Calculations on a Zn atom (bonded to 4 O; 3.89 Å from the defect) at an O vacancy (charge +2; the missing O was bonded to 1 Ga and 2 Zn; nearest metals Zn at 2.3 Å, Zn at 2.6 Å, Ga at 2.9 Å, Zn at 3.1 Å and Zn at 3.1 Å) in amorphous Ga-Zn oxide (Ga:Zn = 1:2) with LAK on r2SCAN geometries (remark: such values missed their lab check; a learned potential made the glass) yield a ⁶⁷Zn C_Q of -24.5 MHz.
With ωB97X-V, we obtain for the transition state of the gas-phase ligand exchange Ru(acac)2(CO)2 + AlCl3 → Ru(acac)Cl(CO)2 + Al(acac)Cl2 (singlet path, step 1 of 2; acac: acetylacetonate) a distance between the Ru and O atoms whose bond is broken in the reaction of 2.10 Å, a MBO of the Ru–O bond that breaks in the reaction of 0.46, a distance between the Al and Cl atoms whose bond is broken in the reaction of 2.15 Å, a MBO of the Al–Cl bond that breaks in the reaction of 0.97, a Ru–Cl distance (bond formed in the reaction) of 3.11 Å and a MBO of the Ru–Cl bond that forms in the reaction of 0.17.
With harmonic transition-state theory on RPBE//rev-vdW-DF2, we obtain for Si₃H₈(ads) → SiH₃SiH₂(ads) + SiH₃(ads) on Si-terminated TiSi₂(111) (C54 phase) precovered with 3.7×10¹⁴ N(CH₃)₂ per cm² (simulation cell of 1.36 nm² in the surface plane) (remark: an adsorbed state may be short-lived; it may split as it lands; the layer rearranges into a higher form than its reference, and a lower one may exist; a lower path, on which other bonds change too, may exist; the reactant is unbound in this method, so this means little) a log10(kf/s⁻¹) at 200 °C of -13.9, a log10(kf/s⁻¹) at 300 °C of -9.8 and a log10(kf/s⁻¹) at 400 °C of -6.9.
With r2SCAN+rVV10, we obtain for a gain peak (mostly the Ge-H stretch of GeH bonded to B and two Ge) in the infrared difference spectrum (after less before, reacting groups only, field normal to the surface, 20 cm-1 line width) of the step BH3(g) → BH2* + H* (at the two atoms of one dimer (bare Ge and bare Ge)) on clean Ge(001)-2×1 (2.6 nm² cell) (remark: other bonds also changed, which the equation doesn't show; the product may have lower forms) a harmonic normal-mode frequency of 1993 cm⁻¹.
With TASK, we obtain for the As_Al substitutional defect near the Al₂O₃/In₀.₅Ga₀.₅As(001) interface (cation-terminated In₀.₅Ga₀.₅As face) (5.8 Å into the amorphous Al2O3 from interface 1, the upper cation-terminated (001) face of In0.5Ga0.5As against Al2O3, at a site bonded to 5 O) (remark: one site in one model; shallow levels aren't counted; includes a wider rearrangement of the stack) a lowest-energy charge state over the entire In₀.₅Ga₀.₅As bandgap of 0.00 e.
With r2SCAN+rVV10//rev-vdW-DF2, we obtain for Rh(EtCp)(CO)2 adsorbed on Rh(111) precovered with 10.2 O per nm² (1.57 nm² cell) (remark: the same calculation in rev-vdW-DF2 missed its lab check on clean surfaces; it may split as it lands; the slab's lower magnetic state isn't used) a change in adsorption energy relative to the clean surface (positive = weaker binding) of 0.73 eV.
Calculations on NaCl-type Zn₀.₆₇Mg₀.₃₃O with Be substituting 4.17% of the cations (unstressed, disorder represented by a single Zn₃₀Mg₁₆Be₂O₄₈ quasirandom cell) with PBEsol (remark: the same calculation in HSE06 missed its lab check) yield a calculated energy gap (counting any defect levels) of 1.67 eV.
Calculations on wurtzite Al₀.₆₇Sc₀.₃₃N(0001) sandwiched between short-circuited Ru(0001) electrodes (8 cation planes thick, ordered alloy with zigzag chains of the rarer cation, hcp Ru strained to fit the film, abrupt single-domain model, with 1 N added for each outermost cation at its top interface, polarized toward the top interface) with RPBE on r2SCAN+rVV10 geometries (remark: not checked against measurements) yield a change in conduction band offset at the top electrode relative to the stoichiometric interface of 0.19 eV.
With r2SCAN+rVV10, we obtain for Ba,Mo co-doped antipolar orthorhombic Pbca ZrO₂ with 6.25% Ba and 6.25% Mo on the cation sites (unstressed, disorder represented by a single Zr₂₈Ba₂Mo₂O₆₄ quasirandom cell) a volume per cation site of 34.45 Å³.
Calculations on Al-site Si (Si_Al) in α-aluminium oxide (net magnetization 1 μB (q = 0), 0 μB (q = -1), metastable geometry for q = -1) with DD-r2SCAN (remark: one charge is never the lowest (negative U)) yield an acceptor ionization energy (0/1-) of 8.17 eV and a (0/1-) level's depth below the conduction band minimum of 1.98 eV.
With HSE06, we obtain for Hf-site Sn (Sn_Hf) in hafnon (hafnium(IV) silicate) (total magnetic moment 1 μB for q = +1 and 0 μB for q = 0) a (1+/0) level relative to the valence band maximum of 0.06 eV and a donor ionization energy (1+/0) of 7.18 eV.
Calculations on gaseous SbH (name: antimony monohydride) with G0W0@ωB97X-D3(BJ)//ωB97X-D3(BJ) (remark: not checked against measurements) yield an ionisation energy of occupied level 1, counted from the highest, degenerate levels grouped of 8.9 eV, an ionisation energy of occupied level 2, counted from the highest, degenerate levels grouped of 10.8 eV, an ionisation energy of occupied level 3, counted from the highest, degenerate levels grouped of 11.5 eV, an ionisation energy of occupied level 4, counted from the highest, degenerate levels grouped of 16.5 eV and an ionisation energy of occupied level 5, counted from the highest, degenerate levels grouped of 17.9 eV.
With PW6B95-D3(BJ)//ωB97X-D3(BJ), we obtain for the reactant complex of the gas-phase abstraction Co(tmeda)Cl2 + NH2 → Co(CH3N(CH3)CH2CHN(CH3)CH3)Cl2 + NH3 (triplet; tmeda: tetramethylethylenediamine) (remark: not checked against measurements; spin-contaminated) a ΔH_298 with respect to the isolated reactants of -39.3 kJ mol⁻¹.
With rev-vdW-DF2//r2SCAN+rVV10, we obtain for the etch step (*O)3Si(NH2) + HF(g) + H2O(g) → (*O)2SiF(NH2) + *OH + H2O(g) (HF breaking the Si-O back bond, with H2O as the proton's relay) on α-cristobalite SiO₂(101) with 4.9 NH₂ per 100 Å² (periodic slab with a lateral area of 1.63 nm²) (remark: not checked against measurements; a better way to the gas may need less; the surface is metastable, as it has a lower form) a desorption energy E_des of the volatile product of 0.61 eV.
Calculations on the product complex of the gas-phase protolysis MoF6 + CH3C(O)OH → Mo(CH3C(O)O)F5 + HF (singlet) with PW6B95-D3(BJ)//ωB97X-D3(BJ) (remark: not checked against measurements) yield a ΔH_298 with respect to the isolated reactants of -1.7 kJ mol⁻¹.
Calculations on the reaction Al(CH3)3(g) + 1/3 [CuCl]3(g) → Cu(s) + Al(CH3)2Cl(g) + CH3(g) with r2SCAN+rVV10//rev-vdW-DF2 (remark: this method missed its lab check, putting depositions too far uphill) yield a reaction energy without zero-point or thermal corrections of 0.05 eV, a Gibbs reaction energy at 200 °C, all gases at 1 bar each of -0.43 eV, a Gibbs reaction energy at 300 °C, all gases at 1 bar each of -0.52 eV and a Gibbs reaction energy at 400 °C, all gases at 1 bar each of -0.61 eV.